First-principles data

1. Zn₂Mn₃N in No. 213: r²SCAN DOS at EF 0.45 per eV per atom
2. AlNi₂Si in No. 194: r²SCAN DOS at EF 0.27 per eV per atom
3. GaNi₁₄Co in No. 38: r²SCAN DOS at EF 1.11 per eV per atom
4. Sn₂NiTi₈ in No. 8: r²SCAN DOS at EF 0.48 per eV per atom
5. ScPt2Cu in Pmmm: r²SCAN DOS at EF 0.27 per eV per atom
6. Cu₆Mg₆Sr in No. 71: r²SCAN DOS at EF 0.42 per eV per atom
7. SnZrSc₂B in No. 123: r²SCAN DOS at EF 0.42 per eV per atom
8. LaMg3Ag2 in P6/mmm: r²SCAN DOS at EF 0.66 per eV per atom
9. PtRuNiTi in No. 47: r²SCAN DOS at EF 0.86 per eV per atom
10. ZnPt₅Sc₂ in No. 55: r²SCAN DOS at EF 0.086 per eV per atom
11. Ca3AgAl3Sn2 in P-62m: r²SCAN DOS at EF 0.22 per eV per atom
12. Ir₃Ti₂Hf in No. 123: r²SCAN DOS at EF 0.67 per eV per atom
13. CuNb₃N in No. 63: r²SCAN DOS at EF 0.65 per eV per atom
14. AgSb₂Te₃ in No. 71: r2SCAN+rVV10 DOS at EF 0.41 per eV per atom
15. AlIr₅Sc₂Si₂ in No. 127: r²SCAN DOS at EF 0.28 per eV per atom
16. Ir₄RhY₂B₄ in No. 69: r²SCAN DOS at EF 0.30 per eV per atom
17. HfRh in Pnma: r²SCAN DOS at EF 0.37 per eV per atom
18. barium monosilicide in No. 63: r²SCAN DOS at EF 0.24 per eV per atom
19. Al₅Rh₂Ba in No. 71: r²SCAN DOS at EF 0.43 per eV per atom
20. GaPd₂La in No. 62: r²SCAN DOS at EF 0.46 per eV per atom
21. SnAu₃Ba in No. 129: r²SCAN DOS at EF 0.47 per eV per atom
22. NiNb₄Si in No. 97: r²SCAN DOS at EF 0.83 per eV per atom
23. SnRb₃Sb₃ in No. 8: r2SCAN+rVV10 DOS at EF 0.017 per eV per atom
24. SnRh₂La₂ in No. 15: r²SCAN DOS at EF 0.68 per eV per atom